DFT results

La4CuIn3 (#25) ([010] axis strained uniaxially by -1%) was studied in PBEsol, where its volume per atom equals 29 Å³/atom.

Within rigid-ion Morse (force field), Ba4SiGeO8 (#31) (at a pressure of 8 GPa) is found to have a volume per atom of 15 Å³/atom.